Computed values

amorphous GaZnO_x (Ga/Zn = 1/1), O atom (neighbours Ga at 1.82 Å (which has 4 O), Ga at 1.93 Å (5 O), Zn at 2.01 Å (4 O); 1.91 Å from the defect) at an O vacancy (charge +2; the missing O was bonded to 2 Ga and 1 Zn; nearest metals Zn at 2.1 Å, Ga at 2.1 Å, Ga at 2.5 Å, Ga at 3.1 Å and Ga at 3.7 Å) by HSE06 on r2SCAN geometries (remark: such values missed their lab check; a learned potential made the glass; includes a lasting rearrangement of the glass) => quadrupole coupling C_Q of ¹⁷O 5.82 MHz, field-gradient asymmetry η 0.85